amorphous SiO₂ with 4.1 OH/nm², reaction O-H* + Mo(NtBu)2(NMe2)2 → O-Mo(NtBu)2(NMe2)* + HNMe2 (Mo(NtBu)2(NMe2)2 = bis(tert-butylimido)bis(dimethylamido)molybdenum) at a full inhibitor layer of butylphosphonic acid (bound by BuPO3H2 + OH* → PC4H10O3* + H2O; 3.4 per nm²), less one molecule per cell,, A = 1.45 nm², P = 10 Pa by transition-state theory on rev-vdW-DF2//r2SCAN+rVV10 (remark: not checked against measurements; a lower path may exist; one patch of a glass that a learned potential made; the slab has a lower form; with estimated vibrations) -> log10(r_net / s⁻¹) per site at 150 °C, competing reactions neglected -14.2, log10(r_net / s⁻¹) per site at 250 °C, competing reactions neglected -11.5, log10(r_net / s⁻¹) per site at 350 °C, competing reactions neglected -10.2